Calculations on IrPdSi (P4/nmm) with HSE12 yield a DOS within ~0.2 eV of E_F of 0.434 states/eV per atom. Calculations on MgScAl6 (P4/mmm) with GGA-PBEsol yield a DOS within ~0.2 eV of E_F of 0.408 states/eV per atom. Calculations on tantalum monophosphide (Cmcm) ((001) biaxial strain, ε = +2%) with DFT-LDA yield a DOS within ~0.2 eV of E_F of 0.488 states/eV per atom, a mean carrier speed at the Fermi energy of 4.930 10⁵ m/s, an E(ε) − E(0) of 14.95 meV/atom and an average in-plane stress (tensile positive) of 7.993 GPa. With rev-vdW-DF2, we obtain for ReMo2S3Se3 (P3m1) a DOS within ~0.2 eV of E_F of 0.396 states/eV per atom.